First-principles data

amorphous Si$_{36}$N$_{22}$C$_{28}$H$_{54}$ (SiCN:H, [H] = 39 at.%), reaction Si-CH3 + CH3OH → Si-OCH3 + CH4 of one molecule with one Si-CH3 bond, one bond of length 1.86 Å, chosen for low product energy, between the attacked Si (bound to 1 H, 2 N and 1 C) and the departing C (bound to 3 H and 1 Si, at 105°, 107° and 120° to the bond) by PBE0-D3(BJ) on r2SCAN+rVV10 geometries (remark: the glass is a bond-switching model) => calculated supercell bandgap at the Γ point prior to insertion of the molecule 5.67 eV, calculated Γ-point electronic gap of the cell in the initial state (molecule in place, not yet reacted) 5.65 eV, calculated Γ-point band gap of the cell at the transition state 5.66 eV, calculated cell bandgap at the Γ point after the reaction 5.68 eV
hydrogenated amorphous silicon-carbon alloy (a-SiC:H) with 42 at.% H (model composition Si$_{40}$C$_{44}$H$_{60}$), reaction Si-H + H2 → Si-H + H2 of one molecule with one Si-H bond, at one typical bond of length 1.48 Å, where the Si under attack is bound to H at 1.48 Å and three C at 1.85, 1.87 and 1.89 Å, and the departing H to 1 Si by PBE0-D3(BJ) on r2SCAN+rVV10 geometries (remark: the glass is a bond-switching model) => calculated supercell bandgap at the Γ point prior to insertion of the molecule 4.57 eV, calculated Γ-point electronic gap of the cell in the initial state (molecule in place, not yet reacted) 4.57 eV, calculated Γ-point band gap of the cell at the transition state 4.50 eV, calculated cell bandgap at the Γ point after the reaction 4.57 eV
amorphous SiBCN with 8% H (modelled as Si28B24N54C8H10), reaction B-N + HF → B-F + H-N of one molecule with one B-N bond, at one 1.51 Å bond picked as typical, with the attacked B bonded to 2 N and 1 C, and the leaving N to 1 B and 2 Si at angles of 124° and 140° to the bond by PBE0-D3(BJ) on r2SCAN+rVV10 geometries (remark: the glass is a bond-switching model; this glass's gap and easiest reactions may be those of defects) => calculated supercell bandgap at the Γ point prior to insertion of the molecule 3.82 eV, calculated Γ-point electronic gap of the cell in the initial state (molecule in place, not yet reacted) 3.83 eV
amorphous Si2N2O, reaction Si-O + NH3 → Si-NH2 + H-O of one molecule with one Si-O bond, at one 1.61 Å bond picked as typical, with the attacked Si bonded to 1 O and 3 N, and the leaving O to 2 Si at an angle of 163° to the bond by PBE0-D3(BJ) on r2SCAN+rVV10 geometries (remark: a learned potential made the glass; the highest of 2 saddles; a higher saddle may lie on the way) => calculated Γ-point band gap of the cell at the transition state 5.51 eV
amorphous SiN:H containing 20 at.% hydrogen (modeled as Si$_{44}$N$_{62}$H$_{26}$), reaction Si-N + CH3OH → Si-OCH3 + H-N of one molecule with one Si-N bond, one typical bond, r = 1.76 Å, θ(Si–N–Si) = 120°/122° to it, nearest neighbors of attacked Si: 4 N, of leaving N: 3 Si by PBE0-D3(BJ) on r2SCAN+rVV10 geometries (remark: the glass is a bond-switching model; the highest of 2 saddles; the attacked bond doesn't fully break; a higher saddle may lie on the way) => calculated Γ-point band gap of the cell at the transition state 6.10 eV
amorphous Si$_{40}$O$_{40}$N$_{18}$C$_{10}$H$_{14}$ cell representing SiOCN with 11 at.% H, reaction Si-N + H2 → Si-H + H-N of one molecule with one Si-N bond, for cleavage of one typical 1.73 Å bond between the Si under attack (bound to 2 O, 1 N, 1 C) and the departing N (bound to 3 Si, at 116° and 118° to that bond) by PBE0-D3(BJ) on r2SCAN+rVV10 geometries (remark: the glass is a bond-switching model; the attacked bond doesn't fully break) => calculated Γ-point band gap of the cell at the transition state 6.00 eV, calculated cell bandgap at the Γ point after the reaction 6.35 eV
a-SiO$_2$, reaction Si-O + NH3 → Si-NH2 + H-O of one molecule with one Si-O bond, one bond chosen as representative, 1.63 Å long, coordination 4 O at the attacked Si and 2 Si at the leaving O, angle at that O 126° by PBE0-D3(BJ) on r2SCAN+rVV10 geometries (remark: a learned potential made the glass) => calculated supercell bandgap at the Γ point prior to insertion of the molecule 8.25 eV, calculated Γ-point electronic gap of the cell in the initial state (molecule in place, not yet reacted) 7.52 eV, calculated Γ-point band gap of the cell at the transition state 7.04 eV, calculated cell bandgap at the Γ point after the reaction 7.21 eV
borophosphosilicate glass with three B and two P to 14 Si (modelled as Si28B6P4O75), reaction Si-O + NH3 → Si-NH2 + H-O of one molecule with one Si-O bond, at one 1.61 Å bond picked as typical, with the attacked Si bonded to 4 O, and the leaving O to 2 Si at an angle of 139° to the bond by PBE0-D3(BJ) on r2SCAN+rVV10 geometries (remark: the glass is a bond-switching model) => calculated supercell bandgap at the Γ point prior to insertion of the molecule 7.81 eV, calculated Γ-point electronic gap of the cell in the initial state (molecule in place, not yet reacted) 6.48 eV, calculated cell bandgap at the Γ point after the reaction 7.68 eV